Simulation summary

Compound & Symmetry & Functional & Calculated band gap [eV] \\
\hline
ordered LiW₀.₅Mo₀.₅Al₂ & P4/mmm, no. 123 & r²SCAN & 0.0 \\
Ca₇Bi₂S₁₀ & P1̄, no. 2 & G0W0 with spin-orbit coupling & 2.5 \\
Cs₂CuNbOTe₃ & P2₁/c, no. 14 & HSE & 2.2 \\
Na₂ZrCl₆ & P4₂/mnm, no. 136 & r²SCAN+rVV10 & 3.7 \\
In7Te8Cl5 & P321 & HSE & 1.6 \\
Cs₃K₂Mg₄F₁₃ & I4/mmm, no. 139 & HSE & 8.7 \\
BeCd₇SnSi₇As₁₂P₄ & P1, no. 1 & B3LYP & 1.6 \\
Sc₂Hf₃N₆ & C2/m, no. 12 & HSE & 1.4 \\
Ta₄Se₉ & R3m, no. 160 & r²SCAN+rVV10 & 0.0 \\
Mg6TiO8 & C2 & HSE & 4.9 \\
In2SbS2 & P-3m1 & HSE & 0.1 \\
K₂TeO₃ & P3̄, no. 147 & HSE & 4.7 \\
Bi3In2O2F11 & Pnma & r²SCAN+rVV10 & 2.8 \\
TlCu₄Mg₈Al₃Se₁₆ & P4̄m2, no. 115 & an optimally tuned hybrid with spin-orbit coupling & 2.3 \\
ordered Hg₀.₂₅Zn₀.₇₅Se₀.₇₅S₀.₂₅ & Cm, no. 8 & HSE06 with spin-orbit coupling & 1.7 \\
As₆S₅ & P1, no. 1 & HSE & 2.2 \\